Calculated properties

Within binary-encounter-Bethe (BEB) theory on G0W0 levels//ωB97X-D3(BJ), gaseous CrO2H(NMe2) (name: (dimethylamido)hydridodioxochromium) (remark: not checked against measurements) is found to have a Maxwellian electron-impact ionization rate coefficient at Te = 2 eV of 2.1e-16 m³/s, a Maxwellian electron-impact ionization rate coefficient at Te = 3 eV of 2.1e-15 m³/s, a Maxwellian electron-impact ionization rate coefficient at Te = 5 eV of 1.6e-14 m³/s and a Maxwellian electron-impact ionization rate coefficient at Te = 10 eV of 9e-14 m³/s.

gaseous AlBr3(NCMe) (name: (acetonitrile)tribromoaluminium) was studied in binary-encounter-Bethe (BEB) theory on G0W0 levels//ωB97X-D3(BJ) (remark: not checked against measurements), where its Maxwellian electron-impact ionization rate coefficient at Te = 2 eV equals 8.6e-16 m³/s, its Maxwellian electron-impact ionization rate coefficient at Te = 3 eV equals 6.6e-15 m³/s, its Maxwellian electron-impact ionization rate coefficient at Te = 5 eV equals 3.9e-14 m³/s and its Maxwellian electron-impact ionization rate coefficient at Te = 10 eV equals 1.8e-13 m³/s.

Within binary-encounter-Bethe (BEB) theory on G0W0 levels//ωB97X-D3(BJ), gaseous Sb(SiMe3)Cl2 (name: dichloro(trimethylsilyl)antimony) (remark: not checked against measurements) is found to have a Maxwellian electron-impact ionization rate coefficient at Te = 2 eV of 7.8e-16 m³/s, a Maxwellian electron-impact ionization rate coefficient at Te = 3 eV of 6.1e-15 m³/s, a Maxwellian electron-impact ionization rate coefficient at Te = 5 eV of 3.8e-14 m³/s and a Maxwellian electron-impact ionization rate coefficient at Te = 10 eV of 1.9e-13 m³/s.

Within binary-encounter-Bethe (BEB) theory on G0W0 levels//ωB97X-D3(BJ), gaseous SrMe2 (name: dimethylstrontium) (remark: not checked against measurements) is found to have a Maxwellian electron-impact ionization rate coefficient at Te = 2 eV of 1.7e-15 m³/s, a Maxwellian electron-impact ionization rate coefficient at Te = 3 eV of 8.4e-15 m³/s, a Maxwellian electron-impact ionization rate coefficient at Te = 5 eV of 3.6e-14 m³/s and a Maxwellian electron-impact ionization rate coefficient at Te = 10 eV of 1.3e-13 m³/s.

Within binary-encounter-Bethe (BEB) theory on G0W0 levels//ωB97X-D3(BJ), gaseous SnH2(NMe2) (name: (dimethylamido)dihydridotin) (remark: not checked against measurements) is found to have a Maxwellian electron-impact ionization rate coefficient at Te = 2 eV of 7.7e-16 m³/s, a Maxwellian electron-impact ionization rate coefficient at Te = 3 eV of 4.7e-15 m³/s, a Maxwellian electron-impact ionization rate coefficient at Te = 5 eV of 2.5e-14 m³/s and a Maxwellian electron-impact ionization rate coefficient at Te = 10 eV of 1.1e-13 m³/s.

gaseous TiF2Cl2 (name: dichlorodifluorotitanium) was studied in binary-encounter-Bethe (BEB) theory on G0W0 levels//ωB97X-D3(BJ) (remark: not checked against measurements), where its Maxwellian electron-impact ionization rate coefficient at Te = 2 eV equals 1.1e-16 m³/s, its Maxwellian electron-impact ionization rate coefficient at Te = 3 eV equals 1.3e-15 m³/s, its Maxwellian electron-impact ionization rate coefficient at Te = 5 eV equals 1.1e-14 m³/s and its Maxwellian electron-impact ionization rate coefficient at Te = 10 eV equals 6.9e-14 m³/s.

Within binary-encounter-Bethe (BEB) theory on G0W0 levels//ωB97X-D3(BJ), gaseous GeF2(OH) (name: difluoro(hydroxo)germanium) (remark: not checked against measurements) is found to have a Maxwellian electron-impact ionization rate coefficient at Te = 2 eV of 5.5e-17 m³/s, a Maxwellian electron-impact ionization rate coefficient at Te = 3 eV of 6.2e-16 m³/s, a Maxwellian electron-impact ionization rate coefficient at Te = 5 eV of 5.4e-15 m³/s and a Maxwellian electron-impact ionization rate coefficient at Te = 10 eV of 3.6e-14 m³/s.

Within binary-encounter-Bethe (BEB) theory on G0W0 levels//ωB97X-D3(BJ), gaseous SnH3(NMe2) (name: (dimethylamido)trihydridotin) (remark: not checked against measurements) is found to have a Maxwellian electron-impact ionization rate coefficient at Te = 2 eV of 4.7e-16 m³/s, a Maxwellian electron-impact ionization rate coefficient at Te = 3 eV of 3.4e-15 m³/s, a Maxwellian electron-impact ionization rate coefficient at Te = 5 eV of 2.1e-14 m³/s and a Maxwellian electron-impact ionization rate coefficient at Te = 10 eV of 1e-13 m³/s.

Within binary-encounter-Bethe (BEB) theory on G0W0 levels//ωB97X-D3(BJ), gaseous Ir(thd)(CO) (name: carbonyl(2,2,6,6-tetramethyl-3,5-heptanedionato)iridium) (remark: not checked against measurements) is found to have a Maxwellian electron-impact ionization rate coefficient at Te = 2 eV of 1.8e-15 m³/s, a Maxwellian electron-impact ionization rate coefficient at Te = 3 eV of 1.1e-14 m³/s, a Maxwellian electron-impact ionization rate coefficient at Te = 5 eV of 6.4e-14 m³/s and a Maxwellian electron-impact ionization rate coefficient at Te = 10 eV of 3.1e-13 m³/s.

gaseous Al(dmae) (name: (2-dimethylaminoethoxo)aluminium) was studied in binary-encounter-Bethe (BEB) theory on G0W0 levels//ωB97X-D3(BJ) (remark: not checked against measurements), where its Maxwellian electron-impact ionization rate coefficient at Te = 2 eV equals 1.3e-15 m³/s, its Maxwellian electron-impact ionization rate coefficient at Te = 3 eV equals 7.1e-15 m³/s, its Maxwellian electron-impact ionization rate coefficient at Te = 5 eV equals 3.4e-14 m³/s and its Maxwellian electron-impact ionization rate coefficient at Te = 10 eV equals 1.5e-13 m³/s.

gaseous BH2Ph (name: phenylborane) was studied in binary-encounter-Bethe (BEB) theory on G0W0 levels//ωB97X-D3(BJ) (remark: not checked against measurements), where its Maxwellian electron-impact ionization rate coefficient at Te = 2 eV equals 4.7e-16 m³/s, its Maxwellian electron-impact ionization rate coefficient at Te = 3 eV equals 3.7e-15 m³/s, its Maxwellian electron-impact ionization rate coefficient at Te = 5 eV equals 2.3e-14 m³/s and its Maxwellian electron-impact ionization rate coefficient at Te = 10 eV equals 1.2e-13 m³/s.

Within binary-encounter-Bethe (BEB) theory on G0W0 levels//ωB97X-D3(BJ), gaseous SbI3 (name: antimony triiodide) (remark: not checked against measurements) is found to have a Maxwellian electron-impact ionization rate coefficient at Te = 2 eV of 1.4e-15 m³/s, a Maxwellian electron-impact ionization rate coefficient at Te = 3 eV of 9.4e-15 m³/s, a Maxwellian electron-impact ionization rate coefficient at Te = 5 eV of 5e-14 m³/s and a Maxwellian electron-impact ionization rate coefficient at Te = 10 eV of 2.1e-13 m³/s.

gaseous RuH(PF3) (name: hydrido(trifluorophosphine)ruthenium) was studied in binary-encounter-Bethe (BEB) theory on G0W0 levels//ωB97X-D3(BJ) (remark: not checked against measurements), where its Maxwellian electron-impact ionization rate coefficient at Te = 2 eV equals 7.1e-16 m³/s, its Maxwellian electron-impact ionization rate coefficient at Te = 3 eV equals 4.3e-15 m³/s, its Maxwellian electron-impact ionization rate coefficient at Te = 5 eV equals 2.2e-14 m³/s and its Maxwellian electron-impact ionization rate coefficient at Te = 10 eV equals 1e-13 m³/s.

gaseous CF2=CFCH=CH2 (name: 1,1,2-trifluoro-1,3-butadiene) was studied in binary-encounter-Bethe (BEB) theory on G0W0 levels//ωB97X-D3(BJ) (remark: not checked against measurements), where its Maxwellian electron-impact ionization rate coefficient at Te = 2 eV equals 1.9e-16 m³/s, its Maxwellian electron-impact ionization rate coefficient at Te = 3 eV equals 1.5e-15 m³/s, its Maxwellian electron-impact ionization rate coefficient at Te = 5 eV equals 1e-14 m³/s and its Maxwellian electron-impact ionization rate coefficient at Te = 10 eV equals 6.2e-14 m³/s.

gaseous Co(CO)(NO)(thf) (name: carbonyl(nitrosyl)(tetrahydrofuran)cobalt) was studied in binary-encounter-Bethe (BEB) theory on Hartree-Fock orbitals with an ωB97M-V threshold (remark: not checked against measurements; its ionization threshold is unsure; Hartree-Fock's electronic state differs from DFT's, so it's rougher; spin-contaminated), where its Maxwellian electron-impact ionization rate coefficient at Te = 2 eV equals 6.7e-16 m³/s, its Maxwellian electron-impact ionization rate coefficient at Te = 3 eV equals 3.7e-15 m³/s, its Maxwellian electron-impact ionization rate coefficient at Te = 5 eV equals 2e-14 m³/s and its Maxwellian electron-impact ionization rate coefficient at Te = 10 eV equals 1.1e-13 m³/s.

gaseous TiCl4(thf) (name: tetrachloro(tetrahydrofuran)titanium) was studied in binary-encounter-Bethe (BEB) theory on G0W0 levels//ωB97X-D3(BJ) (remark: not checked against measurements), where its Maxwellian electron-impact ionization rate coefficient at Te = 2 eV equals 5.4e-16 m³/s, its Maxwellian electron-impact ionization rate coefficient at Te = 3 eV equals 5.2e-15 m³/s, its Maxwellian electron-impact ionization rate coefficient at Te = 5 eV equals 3.7e-14 m³/s and its Maxwellian electron-impact ionization rate coefficient at Te = 10 eV equals 2e-13 m³/s.

Within binary-encounter-Bethe (BEB) theory on G0W0 levels//ωB97X-D3(BJ), gaseous YCl2(NMe2) (name: dichloro(dimethylamido)yttrium) (remark: not checked against measurements) is found to have a Maxwellian electron-impact ionization rate coefficient at Te = 2 eV of 5.8e-16 m³/s, a Maxwellian electron-impact ionization rate coefficient at Te = 3 eV of 4.7e-15 m³/s, a Maxwellian electron-impact ionization rate coefficient at Te = 5 eV of 3e-14 m³/s and a Maxwellian electron-impact ionization rate coefficient at Te = 10 eV of 1.5e-13 m³/s.

gaseous GeCl2(OH)2 (name: dichlorodihydroxygermane) was studied in binary-encounter-Bethe (BEB) theory on G0W0 levels//ωB97X-D3(BJ) (remark: not checked against measurements), where its Maxwellian electron-impact ionization rate coefficient at Te = 2 eV equals 1.5e-16 m³/s, its Maxwellian electron-impact ionization rate coefficient at Te = 3 eV equals 1.7e-15 m³/s, its Maxwellian electron-impact ionization rate coefficient at Te = 5 eV equals 1.3e-14 m³/s and its Maxwellian electron-impact ionization rate coefficient at Te = 10 eV equals 8e-14 m³/s.

Within binary-encounter-Bethe (BEB) theory on G0W0 levels//ωB97X-D3(BJ), gaseous La(NH2) (name: amidolanthanum) (remark: not checked against measurements) is found to have a Maxwellian electron-impact ionization rate coefficient at Te = 2 eV of 6.6e-15 m³/s, a Maxwellian electron-impact ionization rate coefficient at Te = 3 eV of 2.1e-14 m³/s, a Maxwellian electron-impact ionization rate coefficient at Te = 5 eV of 6.1e-14 m³/s and a Maxwellian electron-impact ionization rate coefficient at Te = 10 eV of 1.6e-13 m³/s.

gaseous Co(CO)(NO)(NMe3) (name: carbonyl(nitrosyl)(trimethylamine)cobalt) was studied in binary-encounter-Bethe (BEB) theory on Hartree-Fock orbitals with an ωB97M-V threshold (remark: not checked against measurements; its ionization threshold is unsure; spin-contaminated), where its Maxwellian electron-impact ionization rate coefficient at Te = 2 eV equals 4.6e-16 m³/s, its Maxwellian electron-impact ionization rate coefficient at Te = 3 eV equals 2.9e-15 m³/s, its Maxwellian electron-impact ionization rate coefficient at Te = 5 eV equals 1.8e-14 m³/s and its Maxwellian electron-impact ionization rate coefficient at Te = 10 eV equals 9.9e-14 m³/s.

Within binary-encounter-Bethe (BEB) theory on G0W0 levels//ωB97X-D3(BJ), gaseous ZnEt2(NH3) (name: amminediethylzinc) (remark: not checked against measurements) is found to have a Maxwellian electron-impact ionization rate coefficient at Te = 2 eV of 6.9e-16 m³/s, a Maxwellian electron-impact ionization rate coefficient at Te = 3 eV of 4.7e-15 m³/s, a Maxwellian electron-impact ionization rate coefficient at Te = 5 eV of 2.8e-14 m³/s and a Maxwellian electron-impact ionization rate coefficient at Te = 10 eV of 1.4e-13 m³/s.

Within binary-encounter-Bethe (BEB) theory on G0W0 levels//ωB97X-D3(BJ), gaseous iPrCp (name: isopropylcyclopentadienyl radical) (remark: not checked against measurements) is found to have a Maxwellian electron-impact ionization rate coefficient at Te = 2 eV of 7.6e-16 m³/s, a Maxwellian electron-impact ionization rate coefficient at Te = 3 eV of 5.1e-15 m³/s, a Maxwellian electron-impact ionization rate coefficient at Te = 5 eV of 3e-14 m³/s and a Maxwellian electron-impact ionization rate coefficient at Te = 10 eV of 1.5e-13 m³/s.

Within binary-encounter-Bethe (BEB) theory on G0W0 levels//ωB97X-D3(BJ), gaseous Si(SiH3)2 (name: bis(silyl)silicon) (remark: not checked against measurements) is found to have a Maxwellian electron-impact ionization rate coefficient at Te = 2 eV of 7.4e-16 m³/s, a Maxwellian electron-impact ionization rate coefficient at Te = 3 eV of 5.1e-15 m³/s, a Maxwellian electron-impact ionization rate coefficient at Te = 5 eV of 2.8e-14 m³/s and a Maxwellian electron-impact ionization rate coefficient at Te = 10 eV of 1.2e-13 m³/s.

Within binary-encounter-Bethe (BEB) theory on G0W0 levels//ωB97X-D3(BJ), gaseous CHBr (name: bromomethylene) (remark: not checked against measurements; a ground state's spin is unsure) is found to have a Maxwellian electron-impact ionization rate coefficient at Te = 2 eV of 2.1e-16 m³/s, a Maxwellian electron-impact ionization rate coefficient at Te = 3 eV of 1.7e-15 m³/s, a Maxwellian electron-impact ionization rate coefficient at Te = 5 eV of 1e-14 m³/s and a Maxwellian electron-impact ionization rate coefficient at Te = 10 eV of 5.1e-14 m³/s.